DFT results

CHCHCCH(O)CH2CH2CC* dissociation to CCHCCH(O)CH2CH2CC* + H* at the (100) surface of iridium was studied in optB88-vdW//rev-vdW-DF2 (remark: the same calculation in rev-vdW-DF2 missed its lab check), where its activation energy from the adsorbed reactant equals 1.10 eV.
Within RPBE//rev-vdW-DF2, the NH2NH* fragmentation step giving NH2* + NH* on an Rh(100) slab is found to have an activation energy from the adsorbed reactant of 0.51 eV.
Within r²SCAN+rVV10//rev-vdW-DF2, the reaction Ni(CH2CHCH)(Cp)* → Ni(Cp)* + CH2CHCH* on Al-terminated NiAl(100) (remark: the same calculation in rev-vdW-DF2 missed its lab check; an earlier saddle may be higher) is found to have an activation energy from the adsorbed reactant of 0.24 eV.
the reaction Ru(CH3CH(CH2)CH3)Cl3* → Ru(CH3C(CH2)CH3)Cl3* + H* on Al/Ru-terminated RuAl(110) was studied in RPBE//rev-vdW-DF2 (remark: close to its periodic image, so may depend on the cell's size), where its activation energy from the adsorbed reactant equals 0.86 eV.
the reaction Si3H8* → SiH3SiH2* + SiH3* on Si-terminated C54-TiSi2(111) precovered with 5.9 I per nm² (1.36 nm² cell) was studied in optB88-vdW//rev-vdW-DF2 (remark: the same calculation in rev-vdW-DF2 missed its lab check on clean surfaces' barriers; it may split as it lands; the layer has a lower arrangement that the search missed; the layer rearranges into a higher form than its reference, and a lower one may exist), where its activation energy from the adsorbed reactant equals 1.54 eV.
Ta(CH3)2Cl2* → Ta(CH3)Cl2* + CH3* on TaN(10-11) (ε phase, N-term.) was studied in r²SCAN+rVV10//rev-vdW-DF2 (remark: the same calculation in rev-vdW-DF2 missed its lab check; an earlier saddle may be higher), where its activation energy from the adsorbed reactant equals 0.33 eV.
Within RPBE//rev-vdW-DF2, the surface reaction SiBr3N(CH3)2* → N(CH3)2* + SiBr3* on the Si termination of HfSi(210) indexed with b < c < a (remark: the path may rise further; a lower path, on which other bonds change too, may exist; only an estimate, as no saddle converged; the reactant is unbound in this method, so this means little) is found to have an activation energy from the adsorbed reactant of 0.82 eV.
Within optB88-vdW//rev-vdW-DF2, Al–CH3 bond cleavage in Al(acac)(CH3)2* giving Al(acac)(CH3)* + CH3* on Pt(111) (acac: acetylacetonate) (remark: the same calculation in rev-vdW-DF2 missed its lab check; a bond is so stretched that an adsorbate may be little more than its pieces) is found to have an activation energy from the adsorbed reactant of 0.23 eV.
Within RPBE//rev-vdW-DF2, Al(CH3)Cl* → AlCl* + CH3* on Al-terminated Ni2Al3(10-11) (remark: the barrier may be too low, as DFT didn't follow the whole path) is found to have an activation energy from the adsorbed reactant of 0.44 eV.
Within RPBE//rev-vdW-DF2, the reaction RuOF4* → RuF4* + O* on Ru(0001) precovered with 7.9 CO per nm² (1.02 nm² cell) is found to have an activation energy from the adsorbed reactant of 0.14 eV, an apparent activation energy relative to the gas-phase reactant of -0.94 eV and an ETS(covered) − ETS(clean), both relative to the gas phase of 2.00 eV.
Within r²SCAN+rVV10//rev-vdW-DF2, the surface reaction MoO2Cl2_ad → MoOCl2_ad + O_ad on Si-terminated Mo3Si(110) in the presence of 7.4 coadsorbed Cl per nm² (periodic surface cell of 1.35 square nanometres) (remark: the same calculation in rev-vdW-DF2 missed its lab check on clean surfaces' barriers; the layer rearranges into a higher form than its reference, and a lower one may exist) is found to have an activation energy from the adsorbed reactant of 0.37 eV and an ETS(covered) − ETS(clean), both relative to the gas phase of 1.56 eV.
Within RPBE//rev-vdW-DF2, dissociation of adsorbed CH3OH into adsorbed CH3 and OH on Mo(110) with 1.7 ethylbenzene (PhEt) molecules per nm² already adsorbed (1.75 nm² cell, PhEt: ethylbenzene) (remark: the search may have missed a lower arrangement of the layer; the reactant is unbound in this method, so this means little) is found to have an activation energy from the adsorbed reactant of 1.07 eV.
Within optB88-vdW//rev-vdW-DF2, the reaction SiClI3* → SiI3* + Cl* on Si-terminated Mo5Si3(110) (remark: the same calculation in rev-vdW-DF2 missed its lab check) is found to have an activation energy from the adsorbed reactant of 0.59 eV and an apparent activation energy relative to the gas-phase reactant of -1.89 eV.
Within RPBE//rev-vdW-DF2, dissociation of adsorbed MoO2Br2 into MoO2Br* and Br* on Si-terminated MoSi2(112) (tetragonal phase) bearing 6.5 CH3 per nm² (periodic surface cell of 1.24 square nanometres) (remark: the surface itself rearranges; the layer rearranges into a higher form than its reference, and a lower one may exist; it may split as it lands; the layer has a lower arrangement that the search missed; the saddle has no imaginary mode on a rigid slab; may include a further rebuilding of the surface; the reactant is unbound in this method, so this means little) is found to have an activation energy from the adsorbed reactant of 0.41 eV.
Within optB88-vdW//rev-vdW-DF2, the reaction SiH3CH3* → SiH2CH3* + H* on Ni/Si-terminated NiSi(111) precovered with 1.3 iPr-amd per nm² (1.54 nm² cell, iPr-amd: N,N'-diisopropylacetamidinate) (remark: the same calculation in rev-vdW-DF2 missed its lab check on clean surfaces' barriers; an adsorbed state may be short-lived; only an estimate, as no saddle converged) is found to have an activation energy from the adsorbed reactant of 0.41 eV.
Within r²SCAN+rVV10//rev-vdW-DF2, the elementary step SiClOC(CH3)(CHC(CH3)(O))* → SiOC(CH3)(CHC(CH3)(O))* + Cl* over the Co/Si-terminated CoSi2(110) slab (remark: the same calculation in rev-vdW-DF2 missed its lab check) is found to have an activation energy from the adsorbed reactant of 0.73 eV.
Within rev-vdW-DF2, the dissociation of adsorbed CH3CHCH2 into adsorbed CH3CCH2 and H on the Si/Ti-terminated Ti5Si3(0001) surface (remark: this method missed its lab check; the program warned about an electronic state) is found to have an activation energy from the adsorbed reactant of 0.64 eV and an apparent activation energy relative to the gas-phase reactant of -1.23 eV.
Within rev-vdW-DF2, the reaction Al(hfac)I* → Al(hfac)* + I* on Al/Cu-terminated θ-CuAl2(101) (hfac: hexafluoroacetylacetonate) (remark: this method missed its lab check) is found to have an activation energy from the adsorbed reactant of 0.31 eV.
Within optB88-vdW//rev-vdW-DF2, the reaction Al(C2H5)3* → Al(C2H5)2* + C2H5* on Al-terminated Al3Ta(110) precovered with 5.7 Br per nm² (1.4 nm² cell) (remark: the same calculation in rev-vdW-DF2 missed its lab check on clean surfaces' barriers; an adsorbed state may be short-lived; the barrier may be far too high, as the path may not begin at the reactant's lowest pose; the layer rearranges into a higher form than its reference, and a lower one may exist; only an estimate, as no saddle converged) is found to have an activation energy from the adsorbed reactant of 0.39 eV.
cyclo[C(CH3)N(CH3)SiHN(CH3)]* → SiHN(C(CH3)(NCH3))(CH3)* on Ni(111) was studied in RPBE//rev-vdW-DF2 (remark: a lower path, on which other bonds change too, may exist), where its activation energy from the adsorbed reactant equals 0.30 eV.
Within r²SCAN+rVV10//rev-vdW-DF2, AlH2(CH3)(ads) → AlH(CH3)(ads) + H(ads) on Al/Cu-terminated η2-CuAl(001) in the b < c < a axis setting (remark: the same calculation in rev-vdW-DF2 missed its lab check) is found to have an activation energy from the adsorbed reactant of 0.77 eV and an apparent activation energy relative to the gas-phase reactant of -1.70 eV.
Within rev-vdW-DF2, the reaction Al(N(CH3)2)2(Cp)* → Al(N(CH3)2)2* + (Cp)* on Al-terminated D023-ZrAl3(110) (remark: this method missed its lab check) is found to have an activation energy from the adsorbed reactant of 0.51 eV and an apparent activation energy relative to the gas-phase reactant of -2.56 eV.
the dissociation of adsorbed Zr(CH3)2 into adsorbed Zr(CH3) and CH3 on Si-terminated ZrSi2(021) (lattice parameters c < a < b) was studied in RPBE//rev-vdW-DF2 (remark: the barrier may be too low, as DFT didn't follow the whole path), where its activation energy from the adsorbed reactant equals 0.18 eV.
the reaction SiH2Cl2* → SiHCl2* + H* on Ni-terminated δ-Ni2Si(100) (axes b < a < c) precovered with 13.4 Si per nm² (periodic surface cell of 1.05 square nanometres) was studied in r²SCAN+rVV10//rev-vdW-DF2 (remark: the same calculation in rev-vdW-DF2 missed its lab check on clean surfaces' barriers; the surface itself rearranges), where its activation energy from the adsorbed reactant equals 0.42 eV, its Ea,rev (from separately adsorbed products) equals 2.27 eV and its apparent activation energy relative to the gas-phase reactant equals -0.02 eV.
Within r²SCAN+rVV10//rev-vdW-DF2, the reaction Sc(MeCp)3* → Sc(MeCp)2* + (MeCp)* on Al/Sc-terminated Al3Sc(111) precovered with 2.5 CH3CH(CH2)CH3 per nm² (periodic surface cell of 2.03 square nanometres) (remark: the same calculation in rev-vdW-DF2 missed its lab check on clean surfaces' barriers; the barrier may be too high, as the path starts above the reactants' lowest state; only an estimate, as no saddle converged) is found to have an activation energy from the adsorbed reactant of 1.40 eV.
Within RPBE//rev-vdW-DF2, the reaction Pt(CH3)3(Cp)* → Pt(CH2)(CH3)2(Cp)* + H* on Si-terminated PtSi(011) (axes b < a < c) precovered with 15.8 Si per nm² (periodic surface cell of 1.58 square nanometres) (remark: the search may have missed a lower arrangement of the layer; the reactant is unbound in this method, so this means little) is found to have an activation energy from the adsorbed reactant of 1.75 eV.